Simulation summary

Crystal, System, Theory, Remark, Oxygen-17 isotropic hyperfine coupling (HFC) [MHz], Smallest-magnitude principal component of the oxygen-17 hyperfine interaction [MHz], Intermediate-magnitude principal value of the ¹⁷O hyperfine tensor [MHz], Largest-magnitude ¹⁷O A-tensor principal component [MHz]
"amorphous multicomponent oxide with In, Ga and Zn cations in a mole ratio of 1:2:1", "O atom (neighbours Ga at 1.92 Å (which has 4 O), In at 2.23 Å (4 O), In at 2.23 Å (6 O); 3.18 Å from the defect) at an O vacancy with one H 3.8 Å away (charge 0; as H on metal; the missing O was bonded to 1 In and 2 Ga; the metals nearest to the vacant site are In at 1.5 Å, Ga at 1.8 Å, Zn at 2.3 Å, Ga at 2.8 Å and Zn at 3.7 Å)", r2SCAN, not checked against measurements; a learned potential made the glass; this form is never the stable one in HSE06, -36.2, -19.6, -19.9, -69.2
"amorphous multicomponent oxide with In, Ga and Zn cations in a mole ratio of 1:1:4", "O atom (neighbours Ga at 1.91 Å (which has 4 O), Zn at 2.03 Å (4 O), Zn at 2.10 Å (4 O), Zn at 2.11 Å (4 O); 4.36 Å from the defect) at an O vacancy holding one H (charge 0; as H on metal; the missing O was bonded to 1 In and 2 Zn; nearest metals Zn at 1.6 Å, In at 2.1 Å, In at 2.5 Å, Ga at 3.0 Å and Zn at 3.0 Å)", r2SCAN, not checked against measurements; a learned potential made the glass; this form is never the stable one in HSE06, -45.8, -38.1, -38.2, -61.2
amorphous InGaZnO4 (cooled at 270 K/ps), "O atom (neighbours Ga at 1.85 Å (which has 4 O), Zn at 2.23 Å (5 O), In at 2.23 Å (3 O), In at 2.25 Å (5 O); 4.51 Å from the defect) at an O vacancy holding one H (charge 0; as H on metal; the missing O was bonded to 1 In and 3 Zn; nearest metals Zn at 1.9 Å, Zn at 2.1 Å, Zn at 2.3 Å, In at 2.5 Å and Ga at 3.7 Å)", r2SCAN, not checked against measurements; a learned potential made the glass; the structure isn't a minimum in HSE06; this form is never the stable one in HSE06, -101, -87.0, -87.0, -130
"indium gallium oxide (amorphous, 1 In per 5 Ga)", "O atom (neighbours Ga at 1.86 Å (which has 5 O), In at 2.06 Å (6 O), In at 2.06 Å (3 O); 3.83 Å from the defect) at an O vacancy (charge +1; the missing O was bonded to 1 In and 2 Ga; nearest metals In at 2.1 Å, Ga at 2.2 Å, Ga at 2.4 Å, Ga at 2.8 Å and Ga at 2.8 Å)", HSE06 on r2SCAN geometries, not checked against measurements; a learned potential made the glass; this form is never the stable one in HSE06, -74.7, -62.7, -63.0, -98.4
"indium gallium oxide (amorphous, 1 In per 2 Ga)", "O atom (neighbours In at 2.06 Å (which has 6 O), In at 2.10 Å (5 O), In at 2.31 Å (6 O); 3.85 Å from the defect) at an O vacancy holding one H (charge 0; as H on metal; the missing O was bonded to 1 In and 2 Ga; nearest metals Ga at 1.8 Å, Ga at 1.9 Å, In at 2.5 Å, In at 3.3 Å and Ga at 3.4 Å)", r2SCAN, not checked against measurements; a learned potential made the glass; this form is never the stable one in HSE06, -44.5, -33.6, -33.7, -66.2